First-principles data

crystal & case & method & remark & s-orbital spin population in the atom's PAW sphere [electrons] & p-orbital spin population in the atom's PAW sphere [electrons] & d-projected spin population within the atomic PAW sphere [electrons] \\
\hline
amorphous In-Ga-Zn oxide (In:Ga:Zn = 1:1:2) & Zn atom (neighbours O at 2.03, 2.06, 2.08, 2.14 and 2.48 Å; nearest metal Zn at 2.93 Å; 2.38 Å from the defect) at interstitial H (charge 0; as H on metal; nearest metals Zn at 1.8 Å, Zn at 2.4 Å, Zn at 2.4 Å, Zn at 2.7 Å and Zn at 3.1 Å) & LAK on r²SCAN geometries & a learned potential made the glass; this form is never the stable one in HSE06 & -0.003 & -0.002 & 0.005 \\